With WC, we obtain for Al₂YN₃ in No. 36 (constrained to the InAl₂N₃ lattice) a calculated electronic band gap of 2.44 eV.
With revPBE0, we obtain for Zr₂HfBa₃O₉ in No. 164 a calculated electronic band gap of 5.65 eV.